As substituting for Si at the Σ3 (111)[1-10] symmetric tilt grain boundary in diamond-cubic Si, q = +1, 1 solute atom per 1.16 nm²
functional: HSE
remark: not checked against measurements; no finite-size charge correction
segregation energy from a substitutional site in bulk Si (negative if bound) (most stable site): -0.01 eV

Si(001)–HfO₂ interface, O atom (bonded to 3 Hf at 2.03 to 2.28 Å; 2.4 Å from the defect's centre; 2.8 Å into the amorphous HfO2 from the interface) at an O vacancy (charge 0; 2.7 Å into the amorphous HfO2 from the interface) in a stack
functional: r2SCAN ΔSCF on HSE06 geometries
remark: atoms' shifts narrowly missed their lab check; one small model of the interface
core-level O 1s binding-energy shift (relative to the same atom without the defect): 0.10 eV

cyclo[C(CH₃)CH(Si)CHCHCH] on Sc/Si-terminated (010)-oriented ScSi (axes chosen so that c < a < b)
functional: RPBE//rev-vdW-DF2
remark: the same calculation in rev-vdW-DF2 missed its lab check; some starts fell apart, so it may be short-lived
formation energy (against CH4(g), SiH4(g) and H2(g)): 7.07 eV

x = 1.5 composition of a-SiOₓ modeled by Si₄₄O₆₆, reaction Si-O + H2 → Si-H + H-O of one molecule with one Si-O bond, lowest located in a site search for this bond type
functional: rev-vdW-DF2 on r2SCAN+rVV10 geometries
remark: barely checked against measurements; the glass is a bond-switching model; probably about 0.2 eV too low, to judge by coupled cluster on molecules
transition-state energy (relative to the free gas and the empty glass): 1.78 eV

(101) face of alpha-cristobalite SiO₂ carrying 4.9 hydroxyls per square nanometre as single silanols, C atom (in C10H28GeO2SbSi2; bonded to 3 H and C; one of 2 alike) of the adsorbed product of the step O-Ge(OEt)3* + Sb(SiMe3)3 → O-Ge(OEt)2(Sb(SiMe3)2)* + SiMe3(OEt) (earlier: Ge(OEt)4 binds at O-H and loses OEt as EtOH), at a coverage of 0.61/nm²
functional: r2SCAN+rVV10
remark: the product may have lower forms
bond length C-H: 1.09 Å
bond length C-C: 1.51 Å
height above the adsorbate-free surface's top heavy atom: 1.8 Å

rutile (TiO₂), titanium-site osmium (Os_Ti), charge +3, spin 1/2, about D2h symmetry, nucleus: Os with 6 O at 1.84 to 1.88 Å, part of the defect and with the most spin
functional: HSE
net spin on the atom (in its Voronoi cell): 0.680 electrons
net s spin on the atom (in its PAW sphere): 0.040 electrons
net p spin on the atom (in its PAW sphere): 0.006 electrons
net d spin on the atom (in its PAW sphere): 0.700 electrons
net f spin on the atom (in its PAW sphere): -0.011 electrons

ordered Sc₀.₁₂₅Al₀.₈₇₅N (Cm, monoclinic), aluminum-site iridium (Ir_Al), alloy with ordered site occupancy, 2a crystallographic site with 4 adjacent nitrogen atoms, 1.91 Å away on average
functional: DD-RSH-CAM
remark: spin-orbit coupling matters here, and is left out; less sure for a partly filled d or f shell
transition level above valence band (-1/-2): 4.55 eV
transition level below conduction band (-1/-2): 1.45 eV
transition level above valence band (-2/-3): 5.39 eV
transition level below conduction band (-2/-3): 0.62 eV

the reaction Mo(CO)6* → Mo(CO)5* + CO* on Mo/Si-terminated tetragonal MoSi2(110)
functional: harmonic transition-state theory on RPBE//rev-vdW-DF2
remark: DFT didn't follow the whole path; the saddle is mainly another motion than the bond's breaking
log10 of the reaction probability per collision from the gas (300 °C): -14.1

gaseous Zn(OH)(Me-amd), name: (N,N'-dimethylacetamidinato)(hydroxo)zinc
functional: G0W0@ωB97X-D3(BJ)//ωB97X-D3(BJ)
remark: not checked against measurements
binding energy of occupied level 2 (counted from the highest, with levels of like energy grouped): 10.2 eV
binding energy of occupied level 3 (counted from the highest, with levels of like energy grouped): 10.2 eV
binding energy of occupied level 4 (counted from the highest, with levels of like energy grouped): 10.5 eV
binding energy of occupied level 5 (counted from the highest, with levels of like energy grouped): 11.5 eV
binding energy of occupied level 6 (counted from the highest, with levels of like energy grouped): 11.8 eV
binding energy of occupied level 7 (counted from the highest, with levels of like energy grouped): 13.7 eV

zinc-blende GaP (F-43m), O on P's site next to Si on Ga's site, charge +1, spin 1/2, about Cs symmetry, nucleus: Ga with 3 P at 2.33 to 2.36 Å, with the most spin, mean of 2 alike
functional: HSE
remark: this charge is never the stable one; the isotropic part lacks core polarization
isotropic ⁶⁹Ga hyperfine coupling a: 584 MHz
axial ⁶⁹Ga hyperfine coupling b (A∥ = a + 2b): 52.7 MHz

SiC (F4̄3m, cubic), Sc on Si's site at the C core of the Lomer edge dislocation, Burgers vector 1/2⟨110⟩, line along ⟨110⟩, glide plane (001), core structure: 5/7 ring, one defect per 12.3 Å of line
functional: r²SCAN
remark: not checked against measurements; the crystal between the cell's cores is strongly sheared
transition level above the bulk valence band (0/-1, in the bulk): 0.31 eV

8-formula-unit CaTiO₃ perovskite supercell with 2 Na substituted for Ca and 2 Nb for Ti, single quasirandom supercell with P1 symmetry at zero stress, pseudocubic axes a, b, c from shortest to longest
functional: LDA
remark: not checked against measurements; the perovskite cell's tilts and polarity may come from its cation order; includes local shifts around the defects
mean polar displacement of Ti along a: 0.003 Å
mean polar displacement of Ti along b: 0.025 Å
mean polar displacement of Ti along c: 0.087 Å

HfF₄(100) plus one HfF₄ unit, reaction HfH2* + F* + H2(g) → HfH3* + HF(g) at the added Hf atom (originally bonded to 6 F), periodic surface cell, 1.52 nm² in area
functional: r2SCAN+rVV10
remark: not checked against measurements
reaction energy of the ligand's uptake: 2.06 eV

gaseous InMe(NEtMe), name: (ethylmethylamido)(methyl)indium
functional: G0W0@ωB97X-D3(BJ)//ωB97X-D3(BJ)
remark: not checked against measurements
binding energy of occupied level 19 (counted from the highest, with levels of like energy grouped): 23.9 eV
binding energy of occupied level 20 (counted from the highest, with levels of like energy grouped): 24.0 eV
binding energy of occupied level 21 (counted from the highest, with levels of like energy grouped): 24.0 eV
binding energy of occupied level 22 (counted from the highest, with levels of like energy grouped): 26.9 eV

surface reaction CH₃N(CH₂)CH₃* → CH₃N(CH₂)CH₂* + H* over η2-CuAl(001) (Al/Cu termination, b < c < a setting)
functional: harmonic transition-state theory on optB88-vdW//rev-vdW-DF2
remark: the same calculation in rev-vdW-DF2 missed its lab check on barriers
log10 of the forward rate constant in s⁻¹ (200 °C): -1.3
log10 of the forward rate constant in s⁻¹ (300 °C): 1.1
log10 of the forward rate constant in s⁻¹ (400 °C): 2.9
log10 of the backward rate constant in s⁻¹ (300 °C, per site at unit coverages): -0.7

bare TiC(100), ordered monolayer of the thiol C6H6S (R-SH → RS* + ½ H2, R = phenyl), 4.29 molecules per nm², 2 per cell
functional: r2SCAN+rVV10 on rev-vdW-DF2 geometries
remark: not checked against measurements
reaction energy per molecule (from the uncoated surface and the gas, negative if favourable): -0.97 eV
work function of the uncoated surface: 4.55 eV

single Sn adatom at a square-microfacet (A-type) step on the Pd(111) surface
functional: transition-state theory on r2SCAN+rVV10 with PBEsol's prefactor
remark: this method missed its lab check on barriers; the slab's magnetism may be an artefact
rate per path of descending the step by a hop (25 °C): 23 s⁻¹
rate per path of descending the step by a hop (100 °C): 3500 s⁻¹
rate per path of descending the step by a hop (250 °C): 1.1e+06 s⁻¹
rate per path of descending the step by a hop (400 °C): 2.5e+07 s⁻¹

Ti (P6₃/mmc, hexagonal), free-standing 1.11 nm thick (10-11) film, conduction along [12̄10] at 300 K, 10 layers of atoms, each face ending in Ti and cut 0.37 Å above the layer beneath
functional: PBEsol on rescaled r2SCAN geometries
remark: not checked against measurements; functionals differ widely on its moments
ballistic conductance per width: 8.38 G₀/nm
ballistic conductance per cross-sectional area: 0.590 ×10¹⁵ S/m²
ratio to the bulk's ballistic conductance per area: 0.904
ratio to the bulk's conductivity (at the same constant relaxation time): 0.483
share of the ballistic conductance in the better-conducting spin channel: 50 %

[MoO₂(C₂O₄)₂]²⁻(aq) + C₂H₂O₄(aq) ⇌ [MoO₂(C₂HO₄)₂(C₂O₄)]²⁻(aq), ligand, in any protonation state: oxalate
functional: ωB97M-V/C-PCM//B3LYP-D4 with no outer waters
remark: not checked against measurements, and ωB97M-V/SMD's mean absolute error on binding constants is 9.3 log units
log10 of the equilibrium constant at 25 °C: -3.5

bixbyite In2O3 (Ia-3), Zn on In's site next to Zr on In's site, charge +1, spin 1/2, on the In site with 6 O at a mean 2.19 Å and the In site with 6 O at a mean 2.19 Å, about C1 symmetry, nucleus: In with 6 O at 2.15 to 2.19 Å, 2.17 Å from the atom with the most spin
functional: r2SCAN on HSE06 geometries
quadrupole coupling eQVzz/h of ¹¹⁵In: -98.8 MHz
net spin on the atom (in its Voronoi cell): -0.009 electrons

monoclinic HfO₂ (P2₁/c, monoclinic), nitrogen-niobium pair (N_O–Nb_Hf), charge +1, spin 1/2, on the O site with 3 Hf at a mean 2.08 Å, about C1 symmetry, nucleus: O with 3 Hf at 2.17 to 2.27 Å and 1 Nb at 2.20 Å, 2.85 Å from the atom with the most spin
functional: HSE
remark: this charge is never the stable one
net p spin on the atom (in its PAW sphere): 0.018 electrons

N₂(a) → 2 N(a) step on a NiAl(100) slab with Al termination
functional: harmonic transition-state theory on optB88-vdW//rev-vdW-DF2
remark: the same calculation in rev-vdW-DF2 missed its lab check on barriers
log10 of the forward rate constant in s⁻¹ (200 °C): 4.6
log10 of the forward rate constant in s⁻¹ (300 °C): 6.1
log10 of the forward rate constant in s⁻¹ (400 °C): 7.1
log10 of the backward rate constant in s⁻¹ (300 °C, per site at unit coverages): -12.6
log10 of the reaction probability per collision from the gas (300 °C): -1.3

bare tetragonal SrTiO3(001), SrO-ended, ordered monolayer of the phosphonic acid C18H39O3P (R-PO(OH)2 → RPO3H* + H*, R = octadecyl, H* on a surface anion), grafting density 3.3 molecules/nm², 1 per simulation cell
functional: optB88-vdW on rev-vdW-DF2 geometries
remark: not checked against measurements; protons moved, so the layer isn't quite the equation's product; includes a rearrangement of the surface
reaction energy per molecule (from the uncoated surface and the gas, negative if favourable): -5.39 eV

amorphous InGaZnO_x (In/Ga/Zn molar ratio 10/1/1), O atom (bonded to 3 In and 1 Ga; 3.81 Å from the defect) at interstitial H (charge -1; as H on metal; nearest metals In at 1.9 Å, In at 2.1 Å, Ga at 2.3 Å, Ga at 2.6 Å and In at 2.8 Å)
functional: LAK on r2SCAN geometries
remark: such values missed their lab check; a learned potential made the glass; usually not the lowest form at this charge
quadrupole coupling C_Q of ¹⁷O: -2.18 MHz

clean (110) surface of molybdenum, O atom (bonded to C and Hf, and to Mo of the surface; one of 3 alike) of intact adsorbed Hf(OiPr)4, at a coverage of 0.65/nm²
functional: PBEsol ΔSCF on r2SCAN+rVV10 geometries
remark: not checked against measurements
core-level O 1s binding-energy shift (relative to O bonded to C and Hf in gaseous Hf(OiPr)4, after adding the adsorbate-free surface's work function): -0.30 eV

HCO adsorbed on the Rh(211) surface with 1.7 preadsorbed acetylacetonate ligands per nm², 1.78 nm² cell, acac: acetylacetonate
functional: RPBE//rev-vdW-DF2
remark: the same calculation in rev-vdW-DF2 missed its lab check on clean surfaces
formation energy (against CH4(g), H2O(g) and H2(g)): 1.57 eV

an adlayer of IrCp on Ir(100), 1.86 nm² cell
functional: RPBE//rev-vdW-DF2
remark: not checked against measurements
mean formation energy per adsorbate (0.5 per nm², against Ir(s), CH4(g) and H2(g)): 5.01 eV
mean formation energy per adsorbate (1.1 per nm², against Ir(s), CH4(g) and H2(g)): 5.09 eV
mean formation energy per adsorbate (1.6 per nm², against Ir(s), CH4(g) and H2(g)): 5.18 eV
mean formation energy per adsorbate (2.1 per nm², against Ir(s), CH4(g) and H2(g)): 5.26 eV
mean formation energy per adsorbate (2.7 per nm², against Ir(s), CH4(g) and H2(g)): 5.37 eV
mean formation energy per adsorbate (3.2 per nm², against Ir(s), CH4(g) and H2(g)): 5.82 eV

amorphous indium-gallium oxide (3:1 In:Ga), O atom (bonded to 4 In; 2.52 Å from the defect) at an O vacancy with one H 2.3 Å away (charge -1; as H on metal; the missing O was bonded to 4 In; the metals nearest to the vacant site are Ga at 1.6 Å, In at 2.2 Å, In at 2.3 Å, In at 2.6 Å and In at 3.7 Å)
functional: r²SCAN
remark: such values missed their lab check; a learned potential made the glass; it may ionize in a larger cell; metals trap two of the electrons, and in HSE06 such forms are almost never as stable as charge +1
quadrupole coupling C_Q of ¹⁷O: 3.00 MHz
field-gradient asymmetry η: 0.59

titanium silicide TiSi (Pnma, orthorhombic), interstitial manganese diffusion, a > c > b
functional: optB86b-vdW on r2SCAN geometries
magnetic moment of Mn (at the transition state): 0 μB

ordered Ga₀.₇₅Al₀.₂₅P (P4̄3m, cubic), carbon in an interstitial position (Cᵢ), alloy with ordered site occupancies
functional: HSE
remark: a lower state may be missing; this method missed its lab check on levels
emission width at 300 K (hole capture at charge -1): 0.37 eV

amorphous InGaZnO_x (In/Ga/Zn molar ratio 1/4/1), Ga atom (with a share of the trapped electrons; neighbours O at 1.88, 1.92 and 2.06 Å; nearest metal Ga at 2.47 Å; 1.7 Å from the defect) at an O vacancy holding one H (charge -1; as H on metal; the missing O was bonded to 2 Ga and 1 Zn; nearest metals Ga at 1.3 Å, Ga at 1.7 Å, Zn at 2.1 Å, Ga at 3.0 Å and Ga at 3.5 Å)
functional: r²SCAN
remark: not checked against measurements; a learned potential made the glass; metals trap two of the electrons, and in HSE06 such forms are almost never as stable as charge +1; without the cell's charged background, about 0.2 eV higher per unit of positive charge; with the core hole its sign may differ
initial-state Ga 1s binding-energy shift (relative to its element's mean in the defect-free film): -0.17 eV
initial-state Ga 1s binding-energy shift (relative to the same atom without the defect): -0.03 eV

β-Si₃N₄(0001) surface with 6.0 NH₂/nm² and 6.0 NH/nm², reaction N-H* + Cu(hfac)2 → N-Cu(hfac)* + Hhfac (first ligand exchange), slab model with a 1.50 nm² lateral cell
functional: HSE06-D3(BJ)//r2SCAN+rVV10
remark: not checked against measurements
adsorption energy before reaction (negative if bound): -1.44 eV
reaction energy (from the separated reactants to the separated products): 0.52 eV
reaction energy (from the separated reactants to the separated products, at the best site found): -0.32 eV
reaction energy (from the separated reactants to the adsorbed products, before desorption): 0.07 eV
desorption energy of the gaseous product: 0.45 eV